| Formula | Symmetry | System | Functional | Remark | me* [mₑ] |
|---|---|---|---|---|---|
| Ga₂In₂Al₄Te₃Se₅ | Pm, #6 | - | DFT-LDA | - | 0.16 |
| Sn₂SeO₃ | R-3m, #166 | - | GGA-PBEsol | - | 0.26 |
| InAlGa₂O₆ | R3, #146 | - | DFT-LDA | - | 0.25 |
| SnGeS2 | Pmc21 | sheet, 2 layers | rev-vdW-DF2 | doubtful | 0.65 |